Computed values

- gaseous BCl(NH2), name: amidochloroboron: ωB97M-V//ωB97X-D3(BJ) energy of the relaxed cation relative to the cation at the neutral geometry -1.52 eV, anion energy change on optimisation from the neutral molecule's geometry -0.42 eV
- gaseous P(NMe2), name: (dimethylamido)phosphorus: ωB97M-V//ωB97X-D3(BJ) energy of the relaxed cation relative to the cation at the neutral geometry -0.08 eV, anion energy change on optimisation from the neutral molecule's geometry -0.13 eV
- gaseous YCp2, name: bis(cyclopentadienyl)yttrium: ωB97M-V//ωB97X-D3(BJ) energy of the relaxed cation relative to the cation at the neutral geometry -0.04 eV
- gaseous Hf(SiCl3)Cl3, name: trichloro(trichlorosilyl)hafnium: ωB97M-V//ωB97X-D3(BJ) cation relaxation energy (E_rearranged − E_neutral geometry) -1.30 eV, anion energy change on optimisation from the neutral molecule's geometry -0.49 eV
- gaseous BH2(NEt2), name: (diethylamino)borane: ωB97M-V//ωB97X-D3(BJ) energy of the relaxed cation relative to the cation at the neutral geometry -0.39 eV
- gaseous MoCpH(CO)3, name: tricarbonyl(cyclopentadienyl)hydridomolybdenum: ωB97M-V//ωB97X-D3(BJ) energy of the relaxed cation relative to the cation at the neutral geometry -0.44 eV
- gaseous SiI4, name: silicon tetraiodide: ωB97M-V//ωB97X-D3(BJ) cation relaxation energy (E_rearranged − E_neutral geometry) -0.49 eV, anion energy change on optimisation from the neutral molecule's geometry -0.84 eV
- gaseous NClBr, name: bromochloronitrogen: ωB97M-V//ωB97X-D3(BJ) energy of the relaxed cation relative to the cation at the neutral geometry -0.22 eV, anion relaxation energy, E(relaxed) − E(at neutral geometry), for an anion in loosely bound fragments -0.52 eV
- gaseous MnBr(CO)4, name: bromotetracarbonylmanganese: ωB97M-V//ωB97X-D3(BJ) energy of the relaxed cation relative to the cation at the neutral geometry -1.34 eV, anion energy change on optimisation from the neutral molecule's geometry -0.28 eV
- gaseous W(CO)2(PH3), name: dicarbonyl(phosphine)tungsten: ωB97M-V//ωB97X-D3(BJ) (remark: a ground state's spin is unsure) energy of the relaxed cation relative to the cation at the neutral geometry -0.29 eV
- gaseous Ru(C2H4)(CO)3, name: tricarbonyl(ethylene)ruthenium: ωB97M-V//ωB97X-D3(BJ) energy of the relaxed cation relative to the cation at the neutral geometry -1.02 eV, anion energy change on optimisation from the neutral molecule's geometry -0.71 eV
- gaseous SiBrI3, name: bromotriiodosilane: ωB97M-V//ωB97X-D3(BJ) cation relaxation energy (E_rearranged − E_neutral geometry) -0.47 eV, anion energy change on optimisation from the neutral molecule's geometry -0.95 eV
- gaseous TiF2Cl2, name: dichlorodifluorotitanium: ωB97M-V//ωB97X-D3(BJ) energy of the relaxed cation relative to the cation at the neutral geometry -0.66 eV, anion energy change on optimisation from the neutral molecule's geometry -0.73 eV
- gaseous HfCl2(NMe2)2, name: dichlorobis(dimethylamido)hafnium: ωB97M-V//ωB97X-D3(BJ) energy of the relaxed cation relative to the cation at the neutral geometry -0.61 eV
- gaseous MoH2Cl3, name: trichlorodihydridomolybdenum: ωB97M-V//ωB97X-D3(BJ) cation relaxation energy (E_rearranged − E_neutral geometry) -0.75 eV
- gaseous TaF3Cl2, name: dichlorotrifluorotantalum: ωB97M-V//ωB97X-D3(BJ) energy of the relaxed cation relative to the cation at the neutral geometry -1.72 eV, anion energy change on optimisation from the neutral molecule's geometry -0.78 eV
- gaseous CF2ClBr, name: bromochlorodifluoromethane: ωB97M-V//ωB97X-D3(BJ) energy of the relaxed cation relative to the cation at the neutral geometry -0.40 eV
- gaseous YH(vinyl)2, name: hydridodivinylyttrium: ωB97M-V//ωB97X-D3(BJ) cation relaxation energy (E_rearranged − E_neutral geometry) -3.57 eV, anion energy change on optimisation from the neutral molecule's geometry -0.21 eV
- gaseous BBr3(CO), name: tribromo(carbonyl)boron: ωB97M-V//ωB97X-D3(BJ) energy of the relaxed cation relative to the cation at the neutral geometry -0.41 eV, anion energy change on optimisation from the neutral molecule's geometry -1.11 eV
- gaseous MoF4(NH2), name: amidotetrafluoromolybdenum: ωB97M-V//ωB97X-D3(BJ) energy of the relaxed cation relative to the cation at the neutral geometry -0.38 eV, anion energy change on optimisation from the neutral molecule's geometry -0.61 eV
- gaseous BiOCl, name: chlorooxobismuth: ωB97M-V//ωB97X-D3(BJ) energy of the relaxed cation relative to the cation at the neutral geometry -0.41 eV, anion energy change on optimisation from the neutral molecule's geometry -0.21 eV
- gaseous TeEt2, name: diethyltellurium: ωB97M-V//ωB97X-D3(BJ) energy of the relaxed cation relative to the cation at the neutral geometry -0.03 eV
- gaseous W(CO)5, name: pentacarbonyltungsten: ωB97M-V//ωB97X-D3(BJ) energy of the relaxed cation relative to the cation at the neutral geometry -0.22 eV, anion energy change on optimisation from the neutral molecule's geometry -0.18 eV
- gaseous SF2, name: sulfur difluoride: ωB97M-V//ωB97X-D3(BJ) energy of the relaxed cation relative to the cation at the neutral geometry -0.29 eV
- gaseous Cu(CO)2, name: dicarbonylcopper: ωB97M-V//ωB97X-D3(BJ) energy of the relaxed cation relative to the cation at the neutral geometry -0.22 eV, anion energy change on optimisation from the neutral molecule's geometry -0.07 eV
- gaseous In(NHMe), name: (methylamido)indium: ωB97M-V//ωB97X-D3(BJ) energy of the relaxed cation relative to the cation at the neutral geometry -0.60 eV
- gaseous TiCpMe, name: (cyclopentadienyl)(methyl)titanium: ωB97M-V//ωB97X-D3(BJ) energy of the relaxed cation relative to the cation at the neutral geometry -0.13 eV
- gaseous MoOCl(NEt2), name: chloro(diethylamido)oxomolybdenum: ωB97M-V//ωB97X-D3(BJ) (remark: a ground state's spin is unsure; spin-contaminated) energy of the relaxed cation relative to the cation at the neutral geometry -0.60 eV
- gaseous YMe, name: methylyttrium: ωB97M-V//ωB97X-D3(BJ) energy of the relaxed cation relative to the cation at the neutral geometry -0.02 eV
- gaseous W(OMe), name: methoxotungsten: ωB97M-V//ωB97X-D3(BJ) (remark: a ground state's spin is unsure) energy of the relaxed cation relative to the cation at the neutral geometry -0.06 eV, anion energy change on optimisation from the neutral molecule's geometry -0.20 eV
- gaseous SiH(OSiH3), name: hydrido(siloxo)silicon: ωB97M-V//ωB97X-D3(BJ) energy of the relaxed cation relative to the cation at the neutral geometry -0.60 eV, anion energy change on optimisation from the neutral molecule's geometry -0.24 eV
- gaseous Ru(acac)2, name: bis(acetylacetonato)ruthenium: ωB97M-V//ωB97X-D3(BJ) energy of the relaxed cation relative to the cation at the neutral geometry -0.31 eV, anion energy change on optimisation from the neutral molecule's geometry -0.02 eV